{"compound": "CuZnMo2O8", "space_group": "P1", "method": "r2SCAN", "magnetic moment [μB per atom]": 0.1}
{"compound": "Fe2RhSn", "space_group": "F-43m", "method": "r2SCAN", "magnetic moment [μB per atom]": 1.4}
{"compound": "MoCr4", "space_group": "I4/m", "method": "r2SCAN", "magnetic moment [μB per atom]": 0.0}
{"compound": "YbGeTe3", "space_group": "P-31m", "method": "r2SCAN+rVV10", "magnetic moment [μB per atom]": 0.0}